Ge5Te6 (space group R-3m), +1% biaxial strain in the (0001) plane by optB88-vdW → density of states N(E) averaged over approximately EF ± 0.4 eV 0.510 states/eV per atom
LaSnTe3 (lanthanum tin telluride) (space group P-31m) by MACE-MPA-0+D3(BJ) (machine-learned potential) → GH 13.44 GPa, Hill-averaged Young's modulus 34.46 GPa, elastic constant C11 58.23 GPa, elastic constant C12 18.62 GPa, elastic constant C13 15.53 GPa, elastic constant C33 31.96 GPa
C8H8Br4 (space group P21/c), pressure: 0.5 GPa by rVV10 (remark: doubtful) → me* 2.25 m_0
V-Mo compound V3Mo2 (space group R-3m) by PBEsol → elastic constant C33 289.5 GPa, elastic constant C44 99.33 GPa, Poisson's ratio (Voigt–Reuss–Hill average) 0.352, aggregate compressional wave velocity VP 6.334 km s⁻¹, transverse elastic wave velocity in the polycrystal 3.029 km s⁻¹, Debye temperature from elastic wave velocities 422.4 K
U-Ir-Ga compound UIrGa5 (space group P4/mmm), [100] axis strained uniaxially by +0.5% by PBEsol → theoretical bandgap 0.00 eV
CsK2MnSe4 (space group I-42m), spins parallel by B1WC → magnetic moment per atom 0.25 Bohr magnetons per atom
AgNa4Cl5 (space group Immm) by LDA → V/N 20.1 Å³ per atom
Fe-Co-Pd-Ni compound Fe3CoPdNi (space group P4mm) by r2SCAN → theoretical bandgap 0.00 eV